{"compound": "Zr3PtNiAgAl3", "space_group": "P-6, no. 174", "method": "MACE-MPA-0 (machine-learned potential)", "minimum optical phonon frequency ω_min at the Γ point (imaginary modes negative) [1/cm]": 100.7}
{"compound": "C9H9ClO3", "space_group": "P2_1, no. 4", "system": "at 2 GPa", "method": "MACE-MPA-0+D3(BJ) (machine-learned potential)", "remark": "doubtful: it relaxed to a cell whose proportions differ from the given one's by over 8%", "minimum optical phonon frequency ω_min at the Γ point (imaginary modes negative) [1/cm]": 35.63}
{"compound": "Hf4Fe3Zn", "space_group": "P4/mmm, no. 123", "method": "SevenNet-l3i5 (machine-learned potential)", "minimum optical phonon frequency ω_min at the Γ point (imaginary modes negative) [1/cm]": 29.75}
{"compound": "Ir3AgCu4", "space_group": "Pmm2", "method": "SevenNet-l3i5 (machine-learned potential)", "minimum optical phonon frequency ω_min at the Γ point (imaginary modes negative) [1/cm]": 64.97}